Simulation summary

DFT-r2SCAN predicts that copper(II) tantalate (space group Cmmm) has a density of 8.335 g/cm³, a mean distance to the nearest neighbour of 1.951 Å, a lattice constant a of 6.583 Å, a lattice constant b of 6.876 Å and a lattice constant c of 9.180 Å.
DFT-PBEsol gives Pt₇CoSi₂ (space group I4/mmm) a density of 16.55 g/cm³, a mean distance to the nearest neighbour of 2.498 Å, a lattice constant a of 3.911 Å, a lattice constant c of 19.42 Å and a mean distance from the Co site to its 12 nearest neighbours of 2.758 Å.
DFT-r2SCAN gives Sn₂Tl₄La₃ (space group C2/m) a density of 8.836 g/cm³, a mean distance to the nearest neighbour of 3.068 Å, a lattice constant a of 12.46 Å, a lattice constant b of 4.789 Å, a lattice constant c of 9.492 Å and a β of the conventional cell of 102.4 °.
DFT-r2SCAN gives TaNb2Mn3 (space group I4/mmm) (I4/mmm order with 67% unlike pairs) a density of 10.38 g/cm³, a mean distance to the nearest neighbour of 2.639 Å, a lattice constant a of 4.312 Å and a lattice constant c of 18.30 Å.
DFT-r2SCAN gives SnAuPd (space group F4̄3m) a density of 11.17 g/cm³, a mean distance to the nearest neighbour of 2.731 Å, a lattice constant a of 6.308 Å and a mean distance from the Pd site to its 4 nearest neighbours of 2.731 Å.
DFT-PBEsol predicts that Pb2Hg2SSe3 (space group Cm) has a density of 8.826 g/cm³, a mean distance to the nearest neighbour of 2.722 Å, a lattice constant b of 4.191 Å, a lattice constant c of 7.038 Å, a β of the conventional cell of 101.0 ° and a mean distance from the Hg site to its 5 nearest neighbours of 2.851 Å.
DFT-PBEsol gives CoS₂O₇ (space group P1̄) a density of 2.971 g/cm³, a mean distance to the nearest neighbour of 1.529 Å, a lattice constant a of 4.847 Å, a lattice constant b of 6.955 Å, a lattice constant c of 8.186 Å and a mean distance from the Co site to its 6 nearest neighbours of 2.046 Å.
DFT-r2SCAN gives Al₅Cu₂NiRh₂ (space group Cm) a density of 6.236 g/cm³, a mean distance to the nearest neighbour of 2.449 Å, a lattice constant a of 11.95 Å, a lattice constant b of 4.106 Å, a lattice constant c of 6.844 Å and a β of the conventional cell of 123.4 °.
r²SCAN+D3(BJ) gives CGa4Cl6O (space group R3m) (at 1 GPa) a density of 3.009 g/cm³, a mean distance to the nearest neighbour of 1.983 Å and a mean distance from the Ga site to its first shell of neighbours of 2.230 Å.
DFT-r2SCAN predicts that Mn₄TaTi₃ (space group Fmmm) has a density of 8.502 g/cm³, a mean distance to the nearest neighbour of 2.577 Å, a lattice constant a of 5.968 Å, a lattice constant b of 8.451 Å and a lattice constant c of 16.86 Å.
DFT-r2SCAN gives MgLi₂C₂O₆ (space group R3̄) a density of 2.652 g/cm³, a mean distance to the nearest neighbour of 1.485 Å, a lattice constant a of 4.679 Å, a lattice constant c of 15.68 Å and a mean distance from the Li site to its 6 nearest neighbours of 2.229 Å.
HSE06+D3 predicts that AlAgP₂SeS₅ (space group P1) has a density of 3.434 g/cm³, a mean distance to the nearest neighbour of 2.150 Å, a lattice constant a of 6.019 Å, a lattice constant b of 6.084 Å, a lattice constant c of 6.901 Å and a mean distance from the Al site to its 6 nearest neighbours of 2.471 Å.
DFT-r2SCAN predicts that Al7As3P4 (space group R3m) has a density of 2.969 g/cm³, a mean distance to the nearest neighbour of 2.393 Å, a lattice constant a of 3.931 Å, a lattice constant c of 67.41 Å and a mean distance from the P site to its 4 nearest neighbours of 2.388 Å.
DFT-r2SCAN predicts that Al6N2P3Sb (space group Pm) has a density of 3.208 g/cm³, a mean distance to the nearest neighbour of 2.128 Å, a lattice constant a of 5.133 Å, a lattice constant b of 3.620 Å, a lattice constant c of 11.27 Å and a β of the conventional cell of 90.20 °.
r²SCAN+D3(BJ) gives Bi₄MgSrO₈ (space group Cm) a density of 7.608 g/cm³, a mean distance to the nearest neighbour of 2.078 Å, a lattice constant a of 19.04 Å, a lattice constant b of 4.340 Å, a lattice constant c of 5.702 Å and a β of the conventional cell of 94.62 °.
DFT-r2SCAN gives Ca2ZnCuO4 (space group Cmmm) a density of 4.735 g/cm³, a mean distance to the nearest neighbour of 2.072 Å, a lattice constant a of 6.302 Å, a lattice constant b of 7.775 Å, a lattice constant c of 3.909 Å and a mean distance from the Zn site to its 4 nearest neighbours of 1.969 Å.
DFT-r2SCAN predicts that aluminium sulfide (space group Pna2₁) has a density of 2.732 g/cm³, a mean distance to the nearest neighbour of 2.282 Å, a lattice constant a of 6.136 Å, a lattice constant b of 10.47 Å, a lattice constant c of 11.36 Å and a mean distance from the S site to its first shell of neighbours of 2.411 Å. When Al2S3 (wurtzite, P63mc) is measured, the density is 2.55 g/cm³.
DFT-r2SCAN predicts that Y2O (space group P-3m1) has a density of 5.208 g/cm³, a mean distance to the nearest neighbour of 2.434 Å, a lattice constant a of 3.542 Å, a lattice constant c of 5.687 Å and a mean distance from the Y site to its 3 nearest neighbours of 2.434 Å.
DFT-r2SCAN gives PdNi₃Ba₂P₈ (space group P4̄m2) a density of 5.283 g/cm³, a mean distance to the nearest neighbour of 2.370 Å, a lattice constant a of 6.592 Å, a lattice constant c of 5.822 Å and a mean distance from the Pd site to its 4 nearest neighbours of 2.355 Å.
DFT-r2SCAN gives Sc3VFe4 (space group R-3m) (remark: doubtful) a density of 5.382 g/cm³, a mean distance to the nearest neighbour of 2.579 Å, a lattice constant a of 4.516 Å, a lattice constant c of 21.44 Å and a mean distance from the Fe site to its 14 nearest neighbours of 2.926 Å.
DFT-PBEsol predicts that W₂Ti (space group Fd3̄m) has a density of 13.59 g/cm³, a mean distance to the nearest neighbour of 2.769 Å, a lattice constant a of 7.406 Å and a mean distance from the W site to its 6 nearest neighbours of 2.618 Å.
DFT-r2SCAN predicts that ZnSn₂PbSe₄ (space group Pmm2) has a density of 6.382 g/cm³, a mean distance to the nearest neighbour of 2.776 Å, a lattice constant a of 4.129 Å, a lattice constant b of 5.967 Å, a lattice constant c of 8.723 Å and a mean distance from the Se site to its first shell of neighbours of 2.955 Å.
DFT-PBEsol gives PtIrRaO₆ (space group P3̄1c) a density of 8.434 g/cm³, a mean distance to the nearest neighbour of 2.044 Å, a lattice constant a of 5.316 Å and a lattice constant c of 11.41 Å.
DFT-r2SCAN gives In4HgTe3 (space group Pmmm) a density of 7.156 g/cm³ and a mean distance to the nearest neighbour of 3.068 Å.
r²SCAN+D3(BJ) predicts that Cu₂YP₂Te₂O₄ (space group I4/mmm) has a density of 5.817 g/cm³, a mean distance to the nearest neighbour of 2.204 Å, a lattice constant a of 3.623 Å, a lattice constant c of 25.98 Å and a mean distance from the P site to its 4 nearest neighbours of 1.939 Å.
DFT-PBEsol gives Ni₃Zn (space group I4/mmm) a density of 9.217 g/cm³, a mean distance to the nearest neighbour of 2.477 Å, a lattice constant a of 3.547 Å, a lattice constant c of 6.916 Å and a mean distance from the Zn site to its 12 nearest neighbours of 2.487 Å.
DFT-PBEsol predicts that CrCu4 (space group I4/m) has a density of 8.617 g/cm³, a mean distance to the nearest neighbour of 2.539 Å, a lattice constant a of 5.721 Å, a lattice constant c of 3.605 Å and a mean distance from the Cu site to its 12 nearest neighbours of 2.554 Å.
DFT-r2SCAN predicts that Al₄Co₃Ru (space group P4/mmm) has a density of 6.775 g/cm³, a mean distance to the nearest neighbour of 2.480 Å, a lattice constant a of 4.057 Å, a lattice constant c of 5.745 Å and a mean distance from the Co site to its 12 nearest neighbours of 2.611 Å.
DFT-PBEsol gives La2PdCuGe2 (space group P-6m2) a density of 7.506 g/cm³, a mean distance to the nearest neighbour of 2.722 Å, a lattice constant a of 4.284 Å, a lattice constant c of 8.255 Å and a mean distance from the Pd site to its 3 nearest neighbours of 2.473 Å.
DFT-HSE06 gives ScGaB₂N₄ (space group I4̄m2) a density of 3.842 g/cm³, a mean distance to the nearest neighbour of 1.490 Å, a lattice constant a of 5.053 Å, a lattice constant c of 6.509 Å and a mean distance from the B site to its 6 nearest neighbours of 2.145 Å.
DFT-r2SCAN gives MgCu2SiS2TeSe (space group Cm) (Cm order with 50% unlike pairs) a density of 4.274 g/cm³, a mean distance to the nearest neighbour of 2.306 Å, a lattice constant a of 11.18 Å, a lattice constant b of 8.019 Å, a lattice constant c of 7.806 Å and a β of the conventional cell of 90.41 °.
HSE06+D3 predicts that C4H10F4SiS2 (space group P21/c) has a density of 1.775 g/cm³, a mean distance to the nearest neighbour of 1.287 Å, a lattice constant a of 7.089 Å, a lattice constant b of 11.18 Å, a lattice constant c of 11.92 Å and a β of the conventional cell of 116.3 °.